DFT results

Task: estimate the DFT-r2SCAN result for Cu substituting for Al at the Σ5 (210)[001] symmetric tilt grain boundary in L1_2-Al3Sc (on an Al site at a distance of 2.2 Å from the grain boundary plane, 1 solute atom per 1.12 nm² of boundary) (remark: not checked against measurements).
Answer: ΔE_seg from a substitutional site in bulk Al3Sc (negative = attractive) -0.42 eV